First-principles data

r2SCAN meta-GGA gives Y3Ga2Al7 [Cmmm] an Al 3p orbital occupancy per atom of 2.1 and an occupied Al 3p band center relative to the Fermi level of -3.27 eV. r2SCAN meta-GGA predicts that NbReSi [Ima2] has an unscreened free-carrier plasma energy ħω_p of 1.76 eV, a minimum principal-axis bare plasma energy ħω_p,min of 1.56 eV, a lowest bulk plasmon energy of 22.83 eV, a solar absorptance αs (opaque) of 45 %, a daylight transmittance of a 10 nm film of 13 % and a spectral width of the hyperbolic regime of 0.00 eV. r²SCAN+rVV10 predicts that CsCaInBr6 [P312] has a nearest-neighbour In–Br distance of 2.69 Å, a nearest-neighbour Ca–Br distance of 2.88 Å and a nearest-neighbour Cs–Br distance of 3.56 Å. r2SCAN meta-GGA predicts that Au2Ga2LaSn [P-3m1] has a Sn 5p partial density of states at the Fermi level per eV per Sn atom of 0.27.